Q: What does r2SCAN meta-GGA give for nitrogen diffusion along the (001) Σ5 twist boundary in fcc Rh (remark: this method missed its lab check)?
A: The E(substitutional N) − E(most stable N state there) is 0.60 eV and the ΔE(N_i) relative to the most stable N state there is 0.00 eV.

Q: What does optB88-vdW on rev-vdW-DF2 geometries give for an ordered monolayer of the thiol C12H26S (R-SH → RS* + ½ H2, R = dodecyl) on Ni(111) (clean surface) (packing density 3.85 molecules/nm², 1 per supercell) (remark: not checked against measurements; noisy by about 0.05 eV)?
A: The bare-surface work function Φ_0 is 5.39 eV.

Task: estimate the r2SCAN meta-GGA result for an O atom (bonded to 3 In and 1 Ga; 3.55 Å from the defect) at an O vacancy (charge 0; the missing O was bonded to 2 In and 1 Ga; nearest metals Ga at 1.6 Å, In at 1.9 Å, In at 2.6 Å, Ga at 3.1 Å and In at 3.6 Å) in amorphous ternary oxide containing indium and gallium in a mole ratio of 2 to 1 (remark: such values missed their lab check; a learned potential made the glass).
Answer: ¹⁷O quadrupolar coupling constant C_Q -2.12 MHz and electric-field-gradient (EFG) asymmetry η 0.71

Task: estimate the HSE06 at r²SCAN's lattice result for a B-for-Ge substitution paired with a P-for-Si substitution in zinc-blende SiGe (F-43m, #216) (an ordered alloy, charge 0, C3v symmetry, local vibrational mode: the highest of 5, 2-fold degenerate).
Answer: vibrational wavenumber in the harmonic approximation using a cell with 64 sites and a single k point 610 cm⁻¹

Q: What does r²SCAN+rVV10 give for the reaction O-H* + O-Ga(NMe2)2* → (O)2Ga(NMe2)* + HNMe2 (later ligand exchange; following O-H* + Ga(NMe2)3 → O-Ga(NMe2)2* + HNMe2; the grafted Ga is bonded to one O and one OH of the surface) on OH-functionalized amorphous SiO2 (4.1 groups/nm²) (computational cell spanning 1.45 nm^2) (remark: not checked against measurements; one patch of a glass that a learned potential made; the starting surface has a lower form)?
A: The reaction energy to the separated products is 2.29 eV, the E_rxn to the separated products, at the best site found is 0.56 eV, the reaction energy to the adsorbed products, before desorption is -0.15 eV and the ΔE_des (gaseous product) is 2.44 eV.

Task: estimate the rev-vdW-DF2 result for atomic O adsorbed on Mo(321) precovered with 2.4 (Cp) per nm² (1.67 nm² cell) (remark: the layer has a lower arrangement that the search missed).
Answer: minimum bond length from adsorbed-species oxygen to surface molybdenum 2.02 Å

Task: estimate the HSE06 ΔSCF on r²SCAN geometries result for an As-for-N substitution paired with a Be interstitial defect in α-GaN (charge +2, atom: Be with 3 N at 1.71 Å and 6 Ga at 2.27 to 2.59 Å, part of the defect) (remark: such values missed their lab check, which had only other elements).
Answer: Be 1s core-level shift with respect to Be_Ga in the -1 charge state 3.10 eV

Task: estimate the HSE06 hybrid DFT result for a La-for-Hf substitution in orthorhombic HfO2 (Pca21, #29) (charge +1, spin 1, about C1 symmetry, nucleus: O with 3 Hf at 2.13 to 2.24 Å and 1 O at 2.29 Å, with the most spin) (remark: a lower, rearranged state exists; the defect's images may have set the spin's place; the electron may be partly the host's own).
Answer: ¹⁷O HFC principal value A_ii (lowest in magnitude) 17.4 MHz, intermediate-magnitude principal value of the ¹⁷O hyperfine tensor 18.1 MHz, ¹⁷O principal hyperfine coupling constant (largest in magnitude) -120 MHz and core-polarization contribution to the ¹⁷O isotropic hyperfine coupling constant 39.5 MHz

Q: What does r²SCAN on HSE06 geometries give for a Ga-for-Al substitution paired with a Ti-for-Al substitution in 2H-AlN (charge 0, spin 1/2, about C1 symmetry, nucleus: Al with 4 N at 1.87 to 1.90 Å, 3.15 Å from the atom with the most spin) (remark: the isotropic part lacks core polarization)?
A: The isotropic component of the aluminum-27 hyperfine interaction is 14.9 MHz and the ²⁷Al dipolar hyperfine coupling b (A_∥ = a_iso + 2b) is 1.17 MHz.

Q: What does harmonic transition-state theory on r²SCAN+rVV10//rev-vdW-DF2 give for the reaction HI* → H* + I* on Ni/Si-terminated NiSi(111) precovered with 6.0 I per nm² (periodic surface cell of 1.16 square nanometres) (remark: the same calculation in rev-vdW-DF2 missed its lab check on clean surfaces' barriers)?
A: The log10(reaction probability per collision from the gas) at 300 °C, site blocking by the layer ignored is -5.8.

Q: What does transition-state theory on PBEsol give for an isolated S adatom on single-layer MoTe2 (remark: the same calculation in r2SCAN+rVV10 missed its lab check on barriers; the prefactor is assumed, and may be tenfold off)?
A: The adatom hop rate per path along the easy diffusion direction at 25 °C is 1.3e-05 s⁻¹, the adatom hop rate per path along the easy diffusion direction at 100 °C is 0.058 s⁻¹, the adatom hop rate per path along the easy diffusion direction at 250 °C is 910 s⁻¹ and the adatom hop rate per path along the easy diffusion direction at 400 °C is 210000 s⁻¹.

Task: estimate the HISS result for a missing oxygen atom with 2 added fluorine atoms near the interface of o-Hf0.5Zr0.5O2(100) on a-SiO2 (at a depth of 5.7 Å in amorphous SiO2 from interface 1) (remark: one site in one model; not checked against measurements).
Answer: −ΔE for the capture of 2 free F atoms, with q = 0 before and after capture 11.62 eV and binding energy (positive if bound) relative to 2 free F atoms (Fermi level at the CBM of orthorhombic Hf0.5Zr0.5O2) 11.62 eV

Task: estimate the HSE06 on r²SCAN geometries result for an In atom (bonded to 4 O; 3.68 Å from the defect) at an O vacancy (charge 0; the missing O was bonded to 2 In and 2 Zn; nearest metals Zn at 1.4 Å, Zn at 1.5 Å, In at 2.4 Å, In at 2.6 Å and Zn at 3.6 Å) in amorphous In-Ga-Zn-O (In:Ga:Zn = 3:1:1) (remark: such values missed their lab check, which had only other elements; a learned potential made the glass).
Answer: ¹¹⁵In C_Q -126 MHz

Task: estimate the collision-limit rate theory on PBE0-D3(BJ)//ωB97X-D3(BJ) result for the gas-phase reaction Ni(allyl)Cp + GeH4 → NiHCp + GeH3CH2CHCH2 (remark: not checked against measurements; no saddle was found, and the real rate may be far lower; needs a change of spin, so may be far slower; a second search found a slower path, over a saddle).
Answer: upper bound on log10(k_∞/cm³ molecule⁻¹ s⁻¹) on the singlet surface at 100 °C -20.5, upper bound on log10(k_∞/cm³ molecule⁻¹ s⁻¹) on the singlet surface at 200 °C -17.3, upper bound on log10(k_∞/cm³ molecule⁻¹ s⁻¹) on the singlet surface at 300 °C -15.2 and upper bound on log10(k_∞/cm³ molecule⁻¹ s⁻¹) on the singlet surface at 400 °C -13.8

Task: estimate the harmonic transition-state theory on r²SCAN+rVV10//rev-vdW-DF2 result for the reaction CuCl* → Cu* + Cl* on Al-terminated θ-CuAl2(001) precovered with 19.2 H per nm² (periodic surface cell of 1.46 square nanometres) (remark: the same calculation in rev-vdW-DF2 missed its lab check on clean surfaces' barriers; the barrier may be too high, as the path starts above the reactants' lowest state; the saddle has no imaginary mode on a rigid slab; the surface itself rearranges; the layer rearranges into a higher form than its reference, and a lower one may exist; the saddle is mainly another motion than the bond's breaking).
Answer: log10 k_fwd (s⁻¹) at 200 °C 3.2, log10 k_fwd (s⁻¹) at 300 °C 4.8, log10 k_fwd (s⁻¹) at 400 °C 5.9 and log10(reaction probability per collision from the gas) at 300 °C, site blocking by the layer ignored 0.0

Q: What does rev-vdW-DF2 give for CH3NN(ads) → CH2NN(ads) + H(ads) on the Pt(111) surface (remark: not checked against measurements)?
A: The energy change of the surface reaction, each species adsorbed on its own is 0.23 eV.

Q: What does rev-vdW-DF2 with HSE06 band edges give for a Fe-for-Y substitution in rhombohedral YOF (atoms exchanged with reservoirs of the pure elements) (remark: not checked against measurements)?
A: The formation energy for E_F in the middle of the band gap is 7.13 eV and the most stable charge state with the Fermi level at midgap is 0.00 e.

Q: What does HISS give for a Si dangling bond (three O back bonds) near the SiO2/Si(001) interface (model 4) (3.8 Å into the amorphous SiO2 from interface 1, total charge +1, reaction: Si-H + H on an anion → bare Si + H2) (remark: one path at one site in one model; the bonds that change differ from those named; the same calculation in HSE06 missed its lab check)?
A: The E_a,rev is 0.89 eV.

Task: estimate the r2SCAN meta-GGA result for Ni3Si (Pm-3m) (L12 structure, in tension along [110], other stresses relaxed) (remark: past the first instability in r2SCAN).
Answer: stored elastic energy at 12.5% elongation 88.2 meV atom⁻¹

Q: What does ωB97M-V/C-PCM//B3LYP-D4 give for the oxidation of the Ge–Si bond in the SiGe cluster model GeH2(SiH3)-SiH3 by H2O2 in aqueous solution (cluster-continuum, 1 added explicit waters, etchant at 1 M, stepwise oxidative path) (remark: this method missed its lab check)?
A: The G_rel of the reactant complex (RC) at 25 °C, with the infinitely separated reactants set to zero is 34.5 kJ mol⁻¹, the ΔG‡(TS1) vs. separated reactants (Si–O formation, 25 °C) is 151.4 kJ mol⁻¹, the relative Gibbs energy of the intermediate (bond unbroken, 25 °C, separated reactants = 0) is 149.7 kJ mol⁻¹, the Gibbs energy of the second transition state relative to the separated reactants (Ge-O forms, Ge-Si breaks and O-O breaks, 25 °C) is 143.3 kJ/mol and the ΔG of the product complex vs. separated reactants (25 °C) is -392.4 kJ mol⁻¹.

Q: What does HSE06 on r²SCAN geometries give for an In atom (bonded to 6 O; 3.09 Å from the defect) at interstitial H (charge -1; as H on metal; nearest metals In at 1.9 Å, In at 1.9 Å, In at 3.1 Å, In at 3.3 Å and Zn at 3.4 Å) in amorphous ternary oxide containing indium and zinc in a mole ratio of 5 to 1 (remark: such values missed their lab check, which had only other elements; a learned potential made the glass; usually not the lowest form at this charge)?
A: The ¹¹⁵In C_Q is -137 MHz.

Q: What does r²SCAN+rVV10 give for the etch step (*O)SiF3 + HF(g) → *OH + SiF4(g) (HF breaking the last Si-O back bond, with a neighbouring group of the surface as the proton's relay; once the site has reacted with 2 HF; the site also has a dative bond to *NH2) on a-Si2N2O (1.7 NH2 nm⁻², 3.4 OH nm⁻², 3.4 NH nm⁻²) (at the Si initially bonded to F at 1.64, 1.64 and 1.67 Å, N at 1.74 Å and O at 1.77 Å, breaking its 1.77 Å bond, 1.18 nm² cell) (remark: one patch of a glass that a learned potential made; one site of one small amorphous model; other bonds change too; the reference surface relaxed to a lower form; the surface is metastable, as it has a lower form)?
A: The vibrational zero-point correction to ΔE‡ with respect to the pre-reaction adsorption complex is 0.00 eV and the zero-point correction to the barrier measured from the separated reactants is 0.07 eV.

Q: What does r²SCAN+rVV10 give for a bilayer of WSiGeN4 (N-Si-N-W-N-Ge-N from the bottom) on WSiGeN4 (N-Ge-N-W-N-Si-N from the bottom) midway between AbBcBbA BcCaCcB and AbBcBbA CaAbAaC stacking (stacking listed bottom to top, anions in uppercase) (remark: not checked against measurements)?
A: The relative energy with respect to AbBcBbA BcCaCcB stacking is 14.50 meV per unit cell and the vertical distance between the nearest atomic planes of adjacent layers is 3.087 Å.

Task: estimate the binary-encounter-Bethe (BEB) theory on G0W0 levels//ωB97X-D3(BJ) result for gaseous Mo(OH)2 (name: dihydroxomolybdenum) (remark: not checked against measurements).
Answer: 8 eV total electron ionisation (EI) cross-section 0.00242 Å², 10 eV total electron ionisation (EI) cross-section 0.482 Å², 12 eV total electron ionisation (EI) cross-section 1.12 Å², 15 eV total electron ionisation (EI) cross-section 2.54 Å², 20 eV total electron ionisation (EI) cross-section 4.70 Å² and 30 eV total electron ionisation (EI) cross-section 7.44 Å²